{"compound": "Ga3TlO6", "space_group": "Cm, #8", "system": "temperature: 300, carriers: electrons, doping: 19", "method": "r2SCAN", "AMSET n-type PF_best/PF_worst at room temperature and the optimal doping for the best axis": 1.1, "peak n-type ZT at room temperature with an assumed lattice thermal conductivity": 0.09, "electron deformation potential [eV]": 5.4, "ε_∞ (AMSET input)": 4.4, "ε_static as supplied to AMSET": 12.4, "effective polar optical phonon energy ħω_po [meV]": 55}
{"compound": "Al2H3F3", "space_group": "P1, #1", "method": "r2SCAN", "V/N [A^3/atom]": 9.9}
{"compound": "Be4ZnMgN4", "space_group": "P-3m1, #164", "method": "r2SCAN", "heat of formation [eV atom⁻¹]": -0.97}
{"compound": "Mn2Ni3Mg6O12", "space_group": "C2, #5", "method": "r2SCAN+U", "incompressibility [GPa]": 163}
{"compound": "SnTiF6", "space_group": "C2, #5", "method": "a learned potential, harmonic, on a structure that the potential relaxed and DFT didn't", "frequency of the softest zone-centre optic mode with a machine-learning interatomic potential (negative when imaginary) [cm⁻¹]": -25, "MLIP highest zone-center phonon frequency without the non-analytical correction [cm⁻¹]": 643, "MLIP-predicted frequency of the softest cell-doubling mode (negative for an unstable mode) [cm⁻¹]": -61, "frequency of the most unstable phonon mode with a machine-learned interatomic potential (negative, or 0 if all modes are stable) [cm⁻¹]": -61, "highest phonon wavenumber calculated with a machine-learning force field [cm⁻¹]": 740}
{"compound": "Os2CaO6 (0001)", "space_group": "P-31m, #162", "method": "r2SCAN", "E_surf [J/m^2]": 0.86}
{"compound": "Mg8AgLu2LiS12", "space_group": "Pm, #6", "method": "Boltzmann equation in r2SCAN", "relative coherence contribution to the lattice thermal conductivity at room temperature (BTE, r2SCAN) [%]": 45.00, "κ_L,max/κ_L,min at room temperature (r2SCAN, BTE)": 2.36, "smallest principal value of the lattice thermal conductivity tensor at room temperature from the Boltzmann transport equation with r²SCAN [W/(m·K)]": 0.69, "mean relative phonon linewidth at room temperature (r2SCAN) [%]": 6.5, "r²SCAN-calculated mean κ_ph at room temperature [W/(m·K)]": 1.16}
{"compound": "ErHf3Ru4", "space_group": "Im-3m", "method": "r2SCAN", "modulus of elasticity in shear [GPa]": 97, "elastic modulus [GPa]": 249}
{"compound": "calcium metavanadate", "space_group": "I4mm, #107", "system": "start: HSE06", "method": "GW (G0W0 from HSE06)", "theoretical band-gap energy [eV]": 1.57}
{"compound": "CrGaTeO6", "space_group": "P4_2nm, #102", "method": "r2SCAN+U", "theoretical band-gap energy [eV]": 2.26}
{"compound": "Hf4CN3", "space_group": "Pmmm", "method": "PBEsol", "net magnetization [Bohr magnetons per atom]": 0.00}
{"compound": "SiOS", "space_group": "I4_1/a, #88", "method": "r2SCAN, at 300 K with vibrations", "r2SCAN volume at room temperature including vibrational effects [A^3/atom]": 19.12}
{"compound": "AgCa2O3", "space_group": "P-1, #2", "method": "HSE06", "net magnetization [Bohr magnetons per atom]": 0.00}
{"compound": "WTiCaLiO6", "space_group": "R3, #146", "method": "G0W0 from r2SCAN", "G0W0 band narrowing at the Fermi level (r2SCAN starting point) [%]": 13, "occupied band width W_occ (G0W0 starting from r²SCAN) [eV]": 0.48, "G0W0 quasiparticle weight at the Fermi level (r2SCAN starting point)": 0.59}
{"compound": "Ga5InZn2Li2As8", "space_group": "Pmm2, #25", "method": "PBEsol", "modulus of elasticity in shear [GPa]": 40, "elastic modulus [GPa]": 100}
{"compound": "AlZn2CuS4", "space_group": "I-4, #82", "method": "r2SCAN", "r2SCAN-calculated ε_inf": 5.72}